Relaxed structures from a DFT study of an ordered alloy with Sb on 1 of 16 Ge sites in Ge (Fd-3m); neutral Ge15Sb cell of symmetry R3m, in tension along [111]

They can include metastable forms, forms that only their symmetry keeps from distorting, and reference structures, such as a clean host or a free molecule. Many lattices were held, and may come from another functional.

The crystal with its guest (Ge15Sb), relaxed in r2SCAN with the lattice free:
{"group": "R3m", "cell": {"a": 8.161, "c": 19.981}, "sites": [["Ge", "3a", 0, 0, 0.1326], ["Ge", "3a", 0, 0, 0.5], ["Ge", "3a", 0, 0, 0.6243], ["Ge", "9b", 0.0018, 0.5009, 0.1252], ["Ge", "9b", 0.0031, 0.5015, 0.4992], ["Ge", "9b", 0.1682, 0.3364, 0.3341], ["Ge", "9b", 0.1768, 0.3535, 0.9558], ["Sb", "3a", 0, 0, 0]]}

The crystal with its guest (Ge15Sb), relaxed in r2SCAN with its tensile strain held at 1% and its other strains free:
{"group": "R3m", "cell": {"a": 8.131, "c": 20.182}, "sites": [["Ge", "3a", 0, 0, 0.1327], ["Ge", "3a", 0, 0, 0.5002], ["Ge", "3a", 0, 0, 0.6239], ["Ge", "9b", 0.0019, 0.501, 0.1247], ["Ge", "9b", 0.0036, 0.5018, 0.4997], ["Ge", "9b", 0.1683, 0.3365, 0.3343], ["Ge", "9b", 0.1764, 0.3529, 0.9555], ["Sb", "3a", 0, 0, 0.001]]}

The crystal with its guest (Ge15Sb), relaxed in r2SCAN with its tensile strain held at 2.5% and its other strains free:
{"group": "R3m", "cell": {"a": 8.108, "c": 20.482}, "sites": [["Ge", "3a", 0, 0, 0.1327], ["Ge", "3a", 0, 0, 0.5005], ["Ge", "3a", 0, 0, 0.6235], ["Ge", "9b", 0.0022, 0.5011, 0.1243], ["Ge", "9b", 0.0043, 0.5021, 0.5], ["Ge", "9b", 0.1682, 0.3363, 0.3345], ["Ge", "9b", 0.176, 0.352, 0.955], ["Sb", "3a", 0, 0, 0.0019]]}

The crystal with its guest (Ge15Sb), relaxed in r2SCAN with its tensile strain held at 5% and its other strains free:
{"group": "R3m", "cell": {"a": 8.074, "c": 20.982}, "sites": [["Ge", "3a", 0, 0, 0.1325], ["Ge", "3a", 0, 0, 0.5008], ["Ge", "3a", 0, 0, 0.623], ["Ge", "9b", 0.0023, 0.5011, 0.1238], ["Ge", "9b", 0.0048, 0.5024, 0.5005], ["Ge", "9b", 0.1682, 0.3363, 0.3346], ["Ge", "9b", 0.1756, 0.3512, 0.9546], ["Sb", "3a", 0, 0, 0.0028]]}

The crystal with its guest (Ge15Sb), relaxed in r2SCAN with its tensile strain held at 7.5% and its other strains free:
{"group": "R3m", "cell": {"a": 8.05, "c": 21.481}, "sites": [["Ge", "3a", 0, 0, 0.1324], ["Ge", "3a", 0, 0, 0.5013], ["Ge", "3a", 0, 0, 0.623], ["Ge", "9b", 0.0025, 0.5013, 0.1237], ["Ge", "9b", 0.0052, 0.5026, 0.5008], ["Ge", "9b", 0.168, 0.336, 0.3346], ["Ge", "9b", 0.1752, 0.3505, 0.9543], ["Sb", "3a", 0, 0, 0.0032]]}

The crystal with its guest (Ge15Sb), relaxed in r2SCAN with its tensile strain held at 10% and its other strains free:
{"group": "R3m", "cell": {"a": 8.026, "c": 21.981}, "sites": [["Ge", "3a", 0, 0, 0.3771], ["Ge", "3a", 0, 0, 0.4986], ["Ge", "3a", 0, 0, 0.8674], ["Ge", "9b", 0.0026, 0.5013, 0.999], ["Ge", "9b", 0.0163, 0.5081, 0.3792], ["Ge", "9b", 0.168, 0.336, 0.2097], ["Ge", "9b", 0.1694, 0.3388, 0.8324], ["Sb", "3a", 0, 0, 0.9962]]}

The crystal with its guest (Ge15Sb), relaxed in r2SCAN with its tensile strain held at 12.5% and its other strains free:
{"group": "R3m", "cell": {"a": 8.011, "c": 22.48}, "sites": [["Ge", "3a", 0, 0, 0.3772], ["Ge", "3a", 0, 0, 0.4988], ["Ge", "3a", 0, 0, 0.8672], ["Ge", "9b", 0.0025, 0.5013, 0.9993], ["Ge", "9b", 0.0156, 0.5078, 0.3791], ["Ge", "9b", 0.168, 0.336, 0.2094], ["Ge", "9b", 0.1695, 0.339, 0.8325], ["Sb", "3a", 0, 0, 0.996]]}

The crystal with its guest (Ge15Sb), relaxed in r2SCAN with its tensile strain held at 15% and its other strains free:
{"group": "R3m", "cell": {"a": 7.993, "c": 22.98}, "sites": [["Ge", "3a", 0, 0, 0.1331], ["Ge", "3a", 0, 0, 0.5011], ["Ge", "3a", 0, 0, 0.6228], ["Ge", "9b", 0.0027, 0.5013, 0.1242], ["Ge", "9b", 0.0059, 0.5029, 0.5008], ["Ge", "9b", 0.1679, 0.3358, 0.3336], ["Ge", "9b", 0.1741, 0.3481, 0.9543], ["Sb", "3a", 0, 0, 0.0043]]}

The crystal with its guest (Ge15Sb), relaxed in r2SCAN with its tensile strain held at 20% and its other strains free:
{"group": "R3m", "cell": {"a": 7.986, "c": 23.979}, "sites": [["Ge", "3a", 0, 0, 0.1359], ["Ge", "3a", 0, 0, 0.501], ["Ge", "3a", 0, 0, 0.6221], ["Ge", "9b", 0.0018, 0.5009, 0.1272], ["Ge", "9b", 0.006, 0.503, 0.502], ["Ge", "9b", 0.1678, 0.3356, 0.3302], ["Ge", "9b", 0.1734, 0.3468, 0.9534], ["Sb", "3a", 0, 0, 0.0027]]}

The crystal with its guest (Ge15Sb), relaxed in r2SCAN with its tensile strain held at 17.5% and its other strains free:
{"group": "R3m", "cell": {"a": 7.987, "c": 23.479}, "sites": [["Ge", "3a", 0, 0, 0.134], ["Ge", "3a", 0, 0, 0.5009], ["Ge", "3a", 0, 0, 0.6229], ["Ge", "9b", 0.0024, 0.5012, 0.1252], ["Ge", "9b", 0.006, 0.503, 0.5011], ["Ge", "9b", 0.1678, 0.3355, 0.3324], ["Ge", "9b", 0.1738, 0.3476, 0.9542], ["Sb", "3a", 0, 0, 0.0038]]}

The crystal with its guest (Ge15Sb), relaxed in r2SCAN with its tensile strain held at 22.5% and its other strains free:
{"group": "R3m", "cell": {"a": 8.006, "c": 24.478}, "sites": [["Ge", "3a", 0, 0, 0.142], ["Ge", "3a", 0, 0, 0.5034], ["Ge", "3a", 0, 0, 0.6205], ["Ge", "9b", 0.002, 0.501, 0.1327], ["Ge", "9b", 0.0062, 0.5031, 0.5045], ["Ge", "9b", 0.1668, 0.3337, 0.3238], ["Ge", "9b", 0.1721, 0.3442, 0.9506], ["Sb", "3a", 0, 0, 0.9992]]}

The crystal with its guest (Ge15Sb), relaxed in PBEsol with the lattice free:
{"group": "F-43m", "cell": {"a": 11.518}, "sites": [["Ge", "4b", 0, 0, 0.5], ["Ge", "16e", 0.1243, 0.1243, 0.6243], ["Ge", "16e", 0.1328, 0.1328, 0.1328], ["Ge", "24g", 0.0026, 0.25, 0.75], ["Sb", "4a", 0, 0, 0]]}

The crystal with its guest (Ge15Sb), relaxed in PBEsol with its tensile strain held at 1% and its other strains free:
{"group": "R3m", "cell": {"a": 8.103, "c": 20.149}, "sites": [["Ge", "3a", 0, 0, 0.133], ["Ge", "3a", 0, 0, 0.5003], ["Ge", "3a", 0, 0, 0.6239], ["Ge", "9b", 0.0022, 0.5011, 0.1246], ["Ge", "9b", 0.0043, 0.5021, 0.4996], ["Ge", "9b", 0.1684, 0.3368, 0.3344], ["Ge", "9b", 0.1766, 0.3533, 0.9553], ["Sb", "3a", 0, 0, 0.0012]]}

The crystal with its guest (Ge15Sb), relaxed in PBEsol with its tensile strain held at 2.5% and its other strains free:
{"group": "R3m", "cell": {"a": 8.079, "c": 20.449}, "sites": [["Ge", "3a", 0, 0, 0.3765], ["Ge", "3a", 0, 0, 0.4993], ["Ge", "3a", 0, 0, 0.8671], ["Ge", "9b", 0.0034, 0.5017, 0.9987], ["Ge", "9b", 0.0192, 0.5096, 0.3784], ["Ge", "9b", 0.1678, 0.3357, 0.2092], ["Ge", "9b", 0.169, 0.3381, 0.8334], ["Sb", "3a", 0, 0, 0.9979]]}

The crystal with its guest (Ge15Sb), relaxed in PBEsol with its tensile strain held at 5% and its other strains free:
{"group": "R3m", "cell": {"a": 8.05, "c": 20.947}, "sites": [["Ge", "3a", 0, 0, 0.3771], ["Ge", "3a", 0, 0, 0.499], ["Ge", "3a", 0, 0, 0.8672], ["Ge", "9b", 0.0032, 0.5016, 0.9985], ["Ge", "9b", 0.0181, 0.509, 0.3789], ["Ge", "9b", 0.1679, 0.3359, 0.2098], ["Ge", "9b", 0.1694, 0.3388, 0.8328], ["Sb", "3a", 0, 0, 0.9968]]}

The crystal with its guest (Ge15Sb), relaxed in PBEsol with its tensile strain held at 7.5% and its other strains free:
{"group": "R3m", "cell": {"a": 8.005, "c": 21.446}, "sites": [["Ge", "3a", 0, 0, 0.3774], ["Ge", "3a", 0, 0, 0.4986], ["Ge", "3a", 0, 0, 0.8672], ["Ge", "9b", 0.003, 0.5015, 0.9984], ["Ge", "9b", 0.0171, 0.5086, 0.3793], ["Ge", "9b", 0.168, 0.3361, 0.2102], ["Ge", "9b", 0.1697, 0.3395, 0.8324], ["Sb", "3a", 0, 0, 0.9959]]}

The crystal with its guest (Ge15Sb), relaxed in PBEsol with its tensile strain held at 10% and its other strains free:
{"group": "R3m", "cell": {"a": 8.01, "c": 21.945}, "sites": [["Ge", "3a", 0, 0, 0.3774], ["Ge", "3a", 0, 0, 0.4984], ["Ge", "3a", 0, 0, 0.8673], ["Ge", "9b", 0.0028, 0.5014, 0.9987], ["Ge", "9b", 0.0167, 0.5083, 0.3794], ["Ge", "9b", 0.1681, 0.3361, 0.21], ["Ge", "9b", 0.1697, 0.3394, 0.8323], ["Sb", "3a", 0, 0, 0.9958]]}

The crystal with its guest (Ge15Sb), relaxed in PBEsol with its tensile strain held at 12.5% and its other strains free:
{"group": "R3m", "cell": {"a": 7.987, "c": 22.444}, "sites": [["Ge", "3a", 0, 0, 0.1327], ["Ge", "3a", 0, 0, 0.5015], ["Ge", "3a", 0, 0, 0.6224], ["Ge", "9b", 0.0028, 0.5014, 0.1235], ["Ge", "9b", 0.0062, 0.5031, 0.5012], ["Ge", "9b", 0.1681, 0.3362, 0.3344], ["Ge", "9b", 0.1747, 0.3494, 0.9539], ["Sb", "3a", 0, 0, 0.0046]]}

The crystal with its guest (Ge15Sb), relaxed in PBEsol with its tensile strain held at 15% and its other strains free:
{"group": "R3m", "cell": {"a": 7.968, "c": 22.942}, "sites": [["Ge", "3a", 0, 0, 0.1327], ["Ge", "3a", 0, 0, 0.5013], ["Ge", "3a", 0, 0, 0.6222], ["Ge", "9b", 0.0026, 0.5013, 0.1236], ["Ge", "9b", 0.0063, 0.5032, 0.5013], ["Ge", "9b", 0.1681, 0.3362, 0.3342], ["Ge", "9b", 0.1743, 0.3487, 0.9539], ["Sb", "3a", 0, 0, 0.0047]]}

The crystal with its guest (Ge15Sb), relaxed in PBEsol with its tensile strain held at 22.5% and its other strains free:
{"group": "R3m", "cell": {"a": 7.929, "c": 24.439}, "sites": [["Ge", "3a", 0, 0, 0.3817], ["Ge", "3a", 0, 0, 0.4955], ["Ge", "3a", 0, 0, 0.8595], ["Ge", "9b", 0.0019, 0.5009, 0.0071], ["Ge", "9b", 0.0116, 0.5058, 0.3832], ["Ge", "9b", 0.1677, 0.3354, 0.203], ["Ge", "9b", 0.1704, 0.3408, 0.8279], ["Sb", "3a", 0, 0, 0.9995]]}

The crystal with its guest (Ge15Sb), relaxed in PBEsol with its tensile strain held at 18.6% and its other strains free:
{"group": "R3m", "cell": {"a": 7.944, "c": 23.661}, "sites": [["Ge", "3a", 0, 0, 0.1339], ["Ge", "3a", 0, 0, 0.5016], ["Ge", "3a", 0, 0, 0.6216], ["Ge", "9b", 0.0022, 0.5011, 0.125], ["Ge", "9b", 0.0065, 0.5033, 0.502], ["Ge", "9b", 0.168, 0.336, 0.3325], ["Ge", "9b", 0.1739, 0.3477, 0.9534], ["Sb", "3a", 0, 0, 0.0041]]}

The crystal with its guest (Ge15Sb), relaxed in PBEsol with its tensile strain held at 17.5% and its other strains free:
{"group": "R3m", "cell": {"a": 7.944, "c": 23.441}, "sites": [["Ge", "3a", 0, 0, 0.3781], ["Ge", "3a", 0, 0, 0.4986], ["Ge", "3a", 0, 0, 0.8666], ["Ge", "9b", 0.0028, 0.5014, 0.0001], ["Ge", "9b", 0.0147, 0.5073, 0.3797], ["Ge", "9b", 0.1678, 0.3357, 0.209], ["Ge", "9b", 0.17, 0.3399, 0.8316], ["Sb", "3a", 0, 0, 0.9955]]}

The crystal with its guest (Ge15Sb), relaxed in PBEsol with its tensile strain held at 21.25% and its other strains free:
{"group": "R3m", "cell": {"a": 7.914, "c": 24.189}, "sites": [["Ge", "3a", 0, 0, 0.3802], ["Ge", "3a", 0, 0, 0.497], ["Ge", "3a", 0, 0, 0.8633], ["Ge", "9b", 0.0025, 0.5012, 0.0039], ["Ge", "9b", 0.013, 0.5065, 0.3815], ["Ge", "9b", 0.1677, 0.3354, 0.2058], ["Ge", "9b", 0.1701, 0.3403, 0.8295], ["Sb", "3a", 0, 0, 0.9975]]}

The crystal with its guest (Ge15Sb), relaxed in PBEsol with its tensile strain held at 20.62% and its other strains free:
{"group": "R3m", "cell": {"a": 7.929, "c": 24.064}, "sites": [["Ge", "3a", 0, 0, 0.3781], ["Ge", "3a", 0, 0, 0.4989], ["Ge", "3a", 0, 0, 0.865], ["Ge", "9b", 0.0024, 0.5012, 0.0018], ["Ge", "9b", 0.0136, 0.5068, 0.3799], ["Ge", "9b", 0.1677, 0.3354, 0.2077], ["Ge", "9b", 0.1701, 0.3403, 0.8312], ["Sb", "3a", 0, 0, 0.996]]}

The crystal with its guest (Ge15Sb), relaxed in PBEsol with its tensile strain held at 20% and its other strains free:
{"group": "R3m", "cell": {"a": 7.933, "c": 23.94}, "sites": [["Ge", "3a", 0, 0, 0.3791], ["Ge", "3a", 0, 0, 0.4979], ["Ge", "3a", 0, 0, 0.8648], ["Ge", "9b", 0.0026, 0.5013, 0.0022], ["Ge", "9b", 0.0137, 0.5068, 0.3806], ["Ge", "9b", 0.1677, 0.3355, 0.2072], ["Ge", "9b", 0.1701, 0.3401, 0.8306], ["Sb", "3a", 0, 0, 0.9965]]}

The crystal with its guest (Ge15Sb), relaxed in RPBE with the lattice free:
{"group": "F-43m", "cell": {"a": 11.842}, "sites": [["Ge", "4b", 0, 0, 0.5], ["Ge", "16e", 0.1241, 0.1241, 0.6241], ["Ge", "16e", 0.1322, 0.1322, 0.1322], ["Ge", "24g", 0.0024, 0.25, 0.75], ["Sb", "4a", 0, 0, 0]]}

The crystal with its guest (Ge15Sb), relaxed in RPBE with its tensile strain held at 1% and its other strains free:
{"group": "R3m", "cell": {"a": 8.333, "c": 20.715}, "sites": [["Ge", "3a", 0, 0, 0.3762], ["Ge", "3a", 0, 0, 0.4997], ["Ge", "3a", 0, 0, 0.8679], ["Ge", "9b", 0.0034, 0.5017, 0.999], ["Ge", "9b", 0.0189, 0.5094, 0.3778], ["Ge", "9b", 0.1679, 0.3358, 0.2085], ["Ge", "9b", 0.1685, 0.337, 0.8337], ["Sb", "3a", 0, 0, 0.9992]]}

The crystal with its guest (Ge15Sb), relaxed in RPBE with its tensile strain held at 2.5% and its other strains free:
{"group": "R3m", "cell": {"a": 8.317, "c": 21.023}, "sites": [["Ge", "3a", 0, 0, 0.132], ["Ge", "3a", 0, 0, 0.5006], ["Ge", "3a", 0, 0, 0.6234], ["Ge", "9b", 0.0025, 0.5013, 0.1245], ["Ge", "9b", 0.0041, 0.502, 0.4999], ["Ge", "9b", 0.1683, 0.3367, 0.3346], ["Ge", "9b", 0.1758, 0.3517, 0.9552], ["Sb", "3a", 0, 0, 0.0014]]}

The crystal with its guest (Ge15Sb), relaxed in RPBE with its tensile strain held at 5% and its other strains free:
{"group": "R3m", "cell": {"a": 8.29, "c": 21.536}, "sites": [["Ge", "3a", 0, 0, 0.3769], ["Ge", "3a", 0, 0, 0.4991], ["Ge", "3a", 0, 0, 0.8681], ["Ge", "9b", 0.0033, 0.5016, 0.9987], ["Ge", "9b", 0.0176, 0.5088, 0.3785], ["Ge", "9b", 0.168, 0.336, 0.2092], ["Ge", "9b", 0.1689, 0.3378, 0.8331], ["Sb", "3a", 0, 0, 0.9978]]}

The crystal with its guest (Ge15Sb), relaxed in RPBE with its tensile strain held at 7.5% and its other strains free:
{"group": "R3m", "cell": {"a": 8.256, "c": 22.048}, "sites": [["Ge", "3a", 0, 0, 0.1317], ["Ge", "3a", 0, 0, 0.5012], ["Ge", "3a", 0, 0, 0.623], ["Ge", "9b", 0.0027, 0.5014, 0.1239], ["Ge", "9b", 0.0048, 0.5024, 0.5006], ["Ge", "9b", 0.1683, 0.3365, 0.3347], ["Ge", "9b", 0.1752, 0.3505, 0.9546], ["Sb", "3a", 0, 0, 0.0027]]}

The crystal with its guest (Ge15Sb), relaxed in RPBE with its tensile strain held at 10% and its other strains free:
{"group": "R3m", "cell": {"a": 8.216, "c": 22.561}, "sites": [["Ge", "3a", 0, 0, 0.3771], ["Ge", "3a", 0, 0, 0.4988], ["Ge", "3a", 0, 0, 0.8681], ["Ge", "9b", 0.0032, 0.5016, 0.9989], ["Ge", "9b", 0.0165, 0.5082, 0.3788], ["Ge", "9b", 0.168, 0.336, 0.2094], ["Ge", "9b", 0.1692, 0.3385, 0.8326], ["Sb", "3a", 0, 0, 0.9967]]}

The crystal with its guest (Ge15Sb), relaxed in RPBE with its tensile strain held at 12.5% and its other strains free:
{"group": "R3m", "cell": {"a": 8.219, "c": 23.074}, "sites": [["Ge", "3a", 0, 0, 0.377], ["Ge", "3a", 0, 0, 0.499], ["Ge", "3a", 0, 0, 0.8679], ["Ge", "9b", 0.0029, 0.5014, 0.9991], ["Ge", "9b", 0.0158, 0.5079, 0.3787], ["Ge", "9b", 0.168, 0.336, 0.2093], ["Ge", "9b", 0.1693, 0.3386, 0.8327], ["Sb", "3a", 0, 0, 0.9965]]}

The crystal with its guest (Ge15Sb), relaxed in RPBE with its tensile strain held at 15% and its other strains free:
{"group": "R3m", "cell": {"a": 8.19, "c": 23.587}, "sites": [["Ge", "3a", 0, 0, 0.1326], ["Ge", "3a", 0, 0, 0.5007], ["Ge", "3a", 0, 0, 0.623], ["Ge", "9b", 0.0024, 0.5012, 0.1244], ["Ge", "9b", 0.0055, 0.5028, 0.5007], ["Ge", "9b", 0.1681, 0.3362, 0.3336], ["Ge", "9b", 0.1743, 0.3485, 0.9547], ["Sb", "3a", 0, 0, 0.0036]]}

The crystal with its guest (Ge15Sb), relaxed in RPBE with its tensile strain held at 20% and its other strains free:
{"group": "R3m", "cell": {"a": 8.202, "c": 24.612}, "sites": [["Ge", "3a", 0, 0, 0.1357], ["Ge", "3a", 0, 0, 0.4997], ["Ge", "3a", 0, 0, 0.6234], ["Ge", "9b", 0.0017, 0.5008, 0.1274], ["Ge", "9b", 0.0057, 0.5029, 0.5012], ["Ge", "9b", 0.1676, 0.3353, 0.33], ["Ge", "9b", 0.1732, 0.3465, 0.9544], ["Sb", "3a", 0, 0, 0.0022]]}

The crystal with its guest (Ge15Sb), relaxed in RPBE with its tensile strain held at 18.75% and its other strains free:
{"group": "R3m", "cell": {"a": 8.183, "c": 24.356}, "sites": [["Ge", "3a", 0, 0, 0.1344], ["Ge", "3a", 0, 0, 0.5001], ["Ge", "3a", 0, 0, 0.6232], ["Ge", "9b", 0.002, 0.501, 0.126], ["Ge", "9b", 0.0059, 0.5029, 0.5009], ["Ge", "9b", 0.1679, 0.3358, 0.3316], ["Ge", "9b", 0.1736, 0.3472, 0.9546], ["Sb", "3a", 0, 0, 0.003]]}

The crystal with its guest (Ge15Sb), relaxed in RPBE with its tensile strain held at 17.5% and its other strains free:
{"group": "R3m", "cell": {"a": 8.175, "c": 24.099}, "sites": [["Ge", "3a", 0, 0, 0.1337], ["Ge", "3a", 0, 0, 0.5005], ["Ge", "3a", 0, 0, 0.6229], ["Ge", "9b", 0.0022, 0.5011, 0.1254], ["Ge", "9b", 0.0058, 0.5029, 0.501], ["Ge", "9b", 0.168, 0.3359, 0.3323], ["Ge", "9b", 0.1738, 0.3476, 0.9545], ["Sb", "3a", 0, 0, 0.0033]]}
